First-principles data

## ordered W0.5Mo0.5Te2 (Pmn21), arsenic on the tellurium site (site 1 of 4), dopant: As, 6.25%
LDA results
density of states within about 0.4 eV of the Fermi level: 0.322 states/eV per atom

## Mo5Ta3 (I4mm), (100) facet, 11.2 Å thick
PBEsol results
density of states within about 0.2 eV of the Fermi level: 0.703 states/eV per atom